At the PBEsol level, monoclinic Cu$_2$CoIrS$_4$ (Pm, no. 6) shows a bulk modulus B of 118 GPa.
At the r²SCAN+SOC level, the (11$\bar{2}$0) surface plane of trigonal SrLaPt$_2$As$_2$ (P$\bar{3}$m1, no. 164) (4.3 Å thick) (remark: doubtful: it includes the strain energy of another functional's geometry) shows a specific surface energy of 1.0 J/m^2.